Task: estimate the r²SCAN+rVV10 result for Y8Ge3CTe4 (R-3m).
Answer: plasma frequency 0.90 eV, rms Fermi velocity ⟨v_F²⟩^(1/2) 3.38 ×10⁵ m/s, ρ0λ product 219 ×10⁻¹⁶ Ω m², lowest plasma frequency ωp 0.89 eV, maximum plasma frequency 0.92 eV and product of resistivity and electron mean free path along the most favourable axis 217 ×10⁻¹⁶ Ω m²

Q: What does r²SCAN give for CuPt2Ca2 (C2/c)?
A: The product of resistivity and electron mean free path along the least favourable axis is 25.7 ×10⁻¹⁶ Ω m².

Q: What does r²SCAN give for IrAgB (Fdd2)?
A: The mean Bader atomic volume of iridium is 17.0 Å³, the mean Bader atomic volume of silver is 15.6 Å³ and the mean Bader atomic volume of boron is 6.9 Å³.

Q: What does r²SCAN give for SmMgPd (P-62m)?
A: The width of the hyperbolic frequency range is 0.00 eV and the average interband dielectric loss factor ε″ over the 800–2500 nm band is 41.